Calculated properties

Formula	Symmetry	Case	Theory	Remark	Result
short-circuited W(110)/HfO2(001)/W(110) capacitor with a polar Pca2_1 film	-	t = 6 cation planes, W (bcc) strained to film, abrupt, single-domain, P relative to Fm-3m fluorite	r2SCAN+rVV10	not checked against measurements	average out-of-plane polar displacement of cations relative to anions in the bulk 0.29 Å
Si (silicon)	-	Ge-vacancy complex, total spin moment of 0 μB in the 0 charge state and 1 μB in the -1 charge state, with a metastable structure in the -1 charge state	DD-r2SCAN	the spin is unsure; a lower electronic state was found; such values missed their lab check	E_rel (q = 0, from the q = -1 geometry) 0.17 eV; SHR in charge state 0, from the geometry of charge state -1 13; effective vibrational energy ħΩ of the charge 0 state along the 0/-1 configuration coordinate 13 meV; E_rel (q = -1, from the q = 0 geometry) 0.18 eV; SHR in charge state -1, from the geometry of charge state 0 15; effective vibrational energy ħΩ of the charge -1 state along the 0/-1 configuration coordinate 12 meV
ZrO2 in the polar orthorhombic Pca2_1 structure with Mo replacing 12.5% of the cations and 6.25% of the cation sites left empty for charge compensation	-	stress-free, one Zr26Mo4O64 SQS, monodomain, 1 = long axis, 3 = polarization direction with fluorite as the nonpolar reference	DFT-HSE06	not checked against measurements; the polar phase is strongly distorted	stiffness matrix element C44 63 GPa; stiffness matrix element C55 28 GPa; stiffness matrix element C66 58 GPa
the aqueous cleavage of the Zr-N bond of ZrF3-NHZr(OH)3 (a cluster model of the oxidised surface of a nitride of Zr) by HF with H3O⁺	-	3 further explicit waters, etchant at 1 mol/L, its parts already together, a path on which the metal first binds the new group	ωB97M-V/C-PCM//B3LYP-D4	this method missed its lab check; the change with temperature is unreliable; the metal has fewer neighbors than in many solids, so may react far more easily than its film; the metal may hold too few waters; ωB97M-V's barriers on metals are below measured ones; forms with a further bridge, which can be much lower, were left out	lg(k/s⁻¹) per bond from Eyring theory at 80 °C and c(preassociated etchant) = 1 mol/L 3.1
gaseous Mg(OH)(OtBu)	-	name: (tert-butoxo)(hydroxo)magnesium	ωB97M-V//ωB97X-D3(BJ)	not checked against measurements	vertical ionization energy 9.28 eV; IE_ad 8.78 eV; adiabatic electron affinity EA_ad 0.29 eV; vertical detachment energy of the anion 1.06 eV
Co (cobalt)	P63/mmc, no. 194	N interstitial at a prismatic ⟨a⟩ edge dislocation, b = 1/3⟨11-20⟩, line direction [0001], slip plane (1-100), one defect per 8.2 Å of dislocation line	RPBE	-	N nearest-neighbour distance in bulk 1.86 Å; net charge on the nitrogen atom from Löwdin population analysis, in the bulk -0.91 e; m_Hirshfeld(N) in the bulk 0.01 μ_B
added oxygen atom in amorphous Ru37Ta37N26	-	mean over cells, most stable site half filled in equilibrium with ideal triplet O2 gas	PBEsol on rescaled r2SCAN geometries	not checked against measurements; a learned potential made the glass	decimal logarithm of the gas-phase pressure in bar at 25 °C -101.8; decimal logarithm of the gas-phase pressure in bar at 100 °C -79.4; decimal logarithm of the gas-phase pressure in bar at 400 °C -39.8
tetragonal PbTiO3	P4mm	As on Pb's site	DFT-r2SCAN	-	Bader charge of the As atom in charge state +1 1.80 e
gaseous AlMe2(OH)	-	name: hydroxodimethylaluminium	binary-encounter-Bethe (BEB) theory on Hartree-Fock orbitals with an ωB97M-V threshold	not checked against measurements	σ_max (total electron-impact ionization) 10.5 Å²; electron impact energy at maximum σ_ion 74 eV
amorphous Si3N4 with 4.3 NH2 and 4.3 NH per nm² versus amorphous SiO2 with 4.1 OH per nm²	-	initial uptake of MoCl5 after the inhibitor acetylacetone (enol) (100 Pa; a layer with a one-molecule gap in each cell wherever it stays), precursor at 10 Pa	transition-state theory on r2SCAN+rVV10 (no better than guessing on published processes)	this method missed its lab check on sticking probabilities; first steps on ideal surfaces, not a film's selectivity; one patch of a glass that a learned potential made; the slab has a lower form; this approach missed its lab check on selectivity; uptake on Si3N4 may be too high; uptake on SiO2 may be too low	decadic logarithm of the uptake rate ratio r(Si3N4)/r(SiO2) at 250 °C 1.0; decadic logarithm of the uptake rate ratio r(Si3N4)/r(SiO2) at 400 °C 1.7; decadic logarithm of the uptake rate ratio r(Si3N4)/r(SiO2) at 550 °C -4.9
amorphous SiO2 surface bearing 4.1 OH groups per nm²	-	reaction [CHO2]* + Ru(tmm)(CO)3 → [CHO2]Ru(tmm)(CO)2* + CO (Ru(tmm)(CO)3 = tricarbonyl(trimethylenemethane)ruthenium) at a full inhibitor layer of HCOOH (bound by HCOOH + OH* → CHO2* + H2O; 4.1 per nm²), less one molecule per cell,, A = 1.45 nm² per cell	HSE06-D3(BJ)//r2SCAN+rVV10	not checked against measurements; one patch of a glass that a learned potential made; the slab has a lower form	reaction energy to the adsorbed products, relative to the separated reactants 0.65 eV; reaction energy including product desorption, relative to the separated reactants 0.82 eV
WBr2* on W(110)	-	-	rev-vdW-DF2	-	nearest-neighbour distance from adsorbate W to surface W 2.53 Å; minimum adsorbate–surface Br–W distance 2.74 Å; intra-adsorbate W–Br bond length 2.50 Å
dissociative electron ionisation of an isolated LiI molecule (products: Li, I⁺, 2 e⁻)	-	-	PBE0-D3(BJ)//ωB97X-D3(BJ)	not checked against measurements	thermochemical reaction threshold ΔE(0 K) 13.76 eV
polar orthorhombic (Pca21) HfO2	-	(001) film at -3% biaxial strain, uniform polarization reversal with the polar and spacer layers swapping roles	r2SCAN+rVV10	this method missed its lab check; real films switch at far lower fields	ideal coercive field from the steepest point of the switching energy profile, forward 22.3 MV/cm; homogeneous-switching coercive field from the path's steepest slope, backward 22.4 MV/cm
near-surface diffusion of atomic B into the Mo(110) slab	-	B areal density 1.8 nm⁻², from the energetically preferred site in the top 2.15 Å to that 2.15–4.3 Å below the surface	rev-vdW-DF2	not checked against measurements	overall energy barrier without zero-point correction 1.71 eV; ZPE correction to Ea -0.06 eV; preexponential factor A at 300 °C 1.6e+13 s⁻¹
gas-phase dissociative ionization e⁻ + nBuSH → nPr⁺ (rearranged) + CH2SH + 2 e⁻	-	parent molecule: 1-butanethiol	PBE0-D3(BJ)//ωB97X-D3(BJ)	not checked against measurements	thermochemical reaction threshold ΔE(0 K) 10.57 eV